Task: estimate the GGA-PBEsol result for ruthenium substituted for nickel at the (101) twin boundary in MnP-structured NiSi (boundary loaded with 0.99 solute atoms per nm²) (remark: not checked against measurements; a lower structure may exist; the solute's site lies off the boundary plane).
Answer: segregation energy relative to the equivalent site in bulk NiSi (negative if bound), most stable site 0.11 eV